First-principles data

HSE06 gives B₂SO₆ [Ibam, orthorhombic] a Young's modulus in HSE06 of 140 GPa, a shear modulus in HSE06 of 58 GPa, a bulk modulus in HSE06 of 81 GPa and a Young's modulus over density of 49.5 GPa cm³/g. HSE06 gives RaAc₂O₄ [Cmcm, orthorhombic] a Young's modulus in HSE06 of 75 GPa, a shear modulus of 28 GPa, a bulk modulus of 84 GPa, a shear modulus of the softest plane and direction of 10.4 GPa and a minimum thermal conductivity of 0.55 W/(m K). HSE06 gives SmIn₅Al₆O₁₈ [Pmc2₁, orthorhombic] a Young's modulus in HSE06 of 295 GPa, a shear modulus in HSE06 of 116 GPa and a bulk modulus of 219 GPa. HSE06 predicts that Zn₂SiO₄ [Fd3̄m, cubic] has a Young's modulus in HSE06 of 221 GPa, a shear modulus in HSE06 of 84 GPa and a bulk modulus of 207 GPa.